Compound  Method  Remark  Result
BeTe(110) covered by SrSnO3(001)  r2SCAN+rVV10 with HSE06 band edges  -  valence-band edge of SrSnO3 above that of BeTe -2.53 eV; conduction-band edge of SrSnO3 above that of BeTe -1.34 eV
Pnma CaZrO3(010) on R-3 La4Ti3O12(10-14)  r2SCAN+rVV10 with HSE06 band edges  -  valence-band edge of CaZrO3 above that of La4Ti3O12 -0.847 eV; conduction-band edge of CaZrO3 above that of La4Ti3O12 0.291 eV
rhombohedral Al2O3(01-12) covered by TeO3(01-12)  r2SCAN+rVV10 with HSE06 band edges  -  valence-band edge of TeO3 above that of Al2O3 -0.0728 eV; conduction-band edge of TeO3 above that of Al2O3 -5.12 eV
I41/amd TiO2(112) on R-3m SrCN2(01-12)  r2SCAN+rVV10 with HSE06 band edges  -  valence-band edge of TiO2 above that of SrCN2 -1.31 eV; conduction-band edge of TiO2 above that of SrCN2 -2.13 eV
AlInN2(010) [wurtzite (10-10)] covered by NaCl(100), coincidence cell 2  r2SCAN+rVV10 with HSE06 band edges  -  valence-band edge of NaCl above that of AlInN2 -2.24 eV; conduction-band edge of NaCl above that of AlInN2 1.93 eV
K2PaF7(11-1) covered by CaHCl(001)  r2SCAN+rVV10 with HSE06 band edges  -  valence-band edge of CaHCl above that of K2PaF7 3.01 eV; conduction-band edge of CaHCl above that of K2PaF7 2.01 eV
Nb2O5(001) covered by SnO2(100), coincidence cell 2  r2SCAN+rVV10 with HSE06 band edges  -  valence-band edge of SnO2 above that of Nb2O5 -0.568 eV; conduction-band edge of SnO2 above that of Nb2O5 -1.82 eV
Pnnm RuAs2(010) on I-42d AgInS2(103)  r2SCAN+rVV10 with HSE06 band edges  -  valence-band edge of RuAs2 above that of AgInS2 -0.296 eV; conduction-band edge of RuAs2 above that of AgInS2 -0.751 eV
KAlF4(001) covered by SiO2(001) (P4_12_12)  r2SCAN+rVV10 with HSE06 band edges  -  valence-band edge of SiO2 above that of KAlF4 1.79 eV; conduction-band edge of SiO2 above that of KAlF4 -0.353 eV
BaSiO3(001) covered by ZnF2(101)  r2SCAN+rVV10 with HSE06 band edges  -  valence-band edge of ZnF2 above that of BaSiO3 -0.896 eV; conduction-band edge of ZnF2 above that of BaSiO3 -1.20 eV
Cu2GeSe3(010) covered by NaCl(110)  r2SCAN+rVV10 with HSE06 band edges  -  valence-band edge of NaCl above that of Cu2GeSe3 -3.65 eV; conduction-band edge of NaCl above that of Cu2GeSe3 2.56 eV
MoSe2(0001) covered by CaO(100)  r2SCAN+rVV10 with HSE06 band edges  -  valence-band edge of CaO above that of MoSe2 -0.318 eV; conduction-band edge of CaO above that of MoSe2 3.59 eV
R-3m CuAlO2(01-12) on P63mc CdS(10-10)  r2SCAN+rVV10 with HSE06 band edges  -  valence-band edge of CuAlO2 above that of CdS 0.493 eV; conduction-band edge of CuAlO2 above that of CdS 1.80 eV
AlP(110) covered by TbNiSb(110)  r2SCAN+rVV10 with HSE06 band edges  4f levels left out  valence-band edge of TbNiSb above that of AlP 1.34 eV; conduction-band edge of TbNiSb above that of AlP -0.479 eV
I41/a BaWO4(001) on P-43m Cu3VSe4(100)  r2SCAN+rVV10 with HSE06 band edges  -  valence-band edge of BaWO4 above that of Cu3VSe4 -3.22 eV; conduction-band edge of BaWO4 above that of Cu3VSe4 1.30 eV
rhombohedral Ga2O3(10-11) covered by SnO2(100)  r2SCAN+rVV10 with HSE06 band edges  -  valence-band edge of SnO2 above that of Ga2O3 -0.113 eV; conduction-band edge of SnO2 above that of Ga2O3 -1.89 eV
Ba4As2O(001) covered by RbI(100)  r2SCAN+rVV10 with HSE06 band edges  -  valence-band edge of RbI above that of Ba4As2O -2.22 eV; conduction-band edge of RbI above that of Ba4As2O 1.25 eV
Fm-3m LiI(100) on R-3m KNdTe2(10-14)  r2SCAN+rVV10 with HSE06 band edges  4f levels left out  valence-band edge of LiI above that of KNdTe2 -1.49 eV; conduction-band edge of LiI above that of KNdTe2 1.88 eV
PtS2(0001) covered by KO(111)  r2SCAN+rVV10 with HSE06 band edges  -  valence-band edge of KO above that of PtS2 -0.0538 eV; conduction-band edge of KO above that of PtS2 2.98 eV
4H SiC(10-10) covered by Sc2O2S(0001), coincidence cell 3  r2SCAN+rVV10 with HSE06 band edges  -  valence-band edge of Sc2O2S above that of SiC -0.713 eV; conduction-band edge of Sc2O2S above that of SiC -0.612 eV
Sr2Sn(001) covered by Sr2Ge(001)  r2SCAN+rVV10 with HSE06 band edges  -  valence-band edge of Sr2Ge above that of Sr2Sn -0.327 eV; conduction-band edge of Sr2Ge above that of Sr2Sn -0.0717 eV
F-43m AlSb(110) on Fddd RuAl2(111)  r2SCAN+rVV10 with HSE06 band edges  -  valence-band edge of AlSb above that of RuAl2 -0.851 eV; conduction-band edge of AlSb above that of RuAl2 0.110 eV
CaWO4(001) covered by BaF2(111)  r2SCAN+rVV10 with HSE06 band edges  -  valence-band edge of BaF2 above that of CaWO4 -1.45 eV; conduction-band edge of BaF2 above that of CaWO4 1.80 eV
Xe(100) covered by NaCl(100)  r2SCAN+rVV10 with HSE06 band edges  -  valence-band edge of NaCl above that of Xe 0.512 eV; conduction-band edge of NaCl above that of Xe 0.228 eV
Gd2Ti2O7(100) covered by LiCl(100)  r2SCAN+rVV10 with HSE06 band edges  4f levels left out  valence-band edge of LiCl above that of Gd2Ti2O7 0.862 eV; conduction-band edge of LiCl above that of Gd2Ti2O7 4.26 eV
cubic ZnS(110) covered by NaErS2(10-14)  r2SCAN+rVV10 with HSE06 band edges  4f levels left out  valence-band edge of NaErS2 above that of ZnS -0.455 eV; conduction-band edge of NaErS2 above that of ZnS -0.721 eV
Pna21 MgSiN2(010) on R-3c Ga2O3(01-12)  r2SCAN+rVV10 with HSE06 band edges  -  valence-band edge of MgSiN2 above that of Ga2O3 0.895 eV; conduction-band edge of MgSiN2 above that of Ga2O3 1.85 eV
CdTe(111)A covered by Na2S(111), coincidence cell 3  r2SCAN+rVV10 with HSE06 band edges  -  valence-band edge of Na2S above that of CdTe -1.51 eV; conduction-band edge of Na2S above that of CdTe 0.781 eV
RbLaSe2(10-14) covered by Xe(110), coincidence cell 2  r2SCAN+rVV10 with HSE06 band edges  -  valence-band edge of Xe above that of RbLaSe2 -3.13 eV; conduction-band edge of Xe above that of RbLaSe2 0.973 eV
F-43m ZnSe(110) on P-3m1 CaCd2Sb2(0001)  r2SCAN+rVV10 with HSE06 band edges  -  valence-band edge of ZnSe above that of CaCd2Sb2 -1.69 eV; conduction-band edge of ZnSe above that of CaCd2Sb2 0.0717 eV
P3121 BeF2(10-10) on R-3c InBO3(10-11), fit 2  r2SCAN+rVV10 with HSE06 band edges  -  valence-band edge of BeF2 above that of InBO3 -2.76 eV; conduction-band edge of BeF2 above that of InBO3 3.55 eV
GeAsSe(001) covered by ferroelectric orthorhombic ZrO2(100)  r2SCAN+rVV10 with HSE06 band edges  -  valence-band edge of ZrO2 above that of GeAsSe -1.67 eV; conduction-band edge of ZrO2 above that of GeAsSe 1.55 eV